DFT results

compound & system & theory & remark & result \\
\hline
clean In-adatom InN(0001)-(2×2) surface & reaction Al(CH3)3(g) → Al(CH3)2* + CH3* (dissociative adsorption; Al(CH3)2 goes to the In rest atom and CH3 to the In adatom) at an adatom and the nearest rest atom (bare In and bare In), 1.30 nm² simulation cell & rev-vdW-DF2//r2SCAN+rVV10 & r2SCAN+rVV10 missed its lab check on barriers; its electronic state is in doubt & E$_{TS}$ − E(separated reactants) -0.61 eV \\
layer of (100)-oriented o-Hf$_{0.5}$Zr$_{0.5}$O$_{2}$ with an amorphous SiO$_{2}$ underlayer & O atom (bonded to 2 Si at 1.62 Å with an angle of 116°; 3.7 Å from the defect's centre; 1.7 Å into the amorphous SiO2 from the interface) at an O vacancy (charge +2; 0.6 Å into the amorphous SiO2 from the interface) in a stack & PBEsol ΔSCF on HSE06 geometries & atoms' shifts narrowly missed their lab check; one small model of the interface; the alloy is an ordered stand-in; includes a wider rearrangement of the stack; atoms move off their sites & E$_{B}$(O 1s, with defect) − E$_{B}$(O 1s, same atom without defect) 2.23 eV; O 1s binding-energy shift excluding final-state screening, vs. the same atom with no defect 1.73 eV; contribution of final-state screening to the oxygen 1s XPS shift compared with the same atom without the defect 0.50 eV \\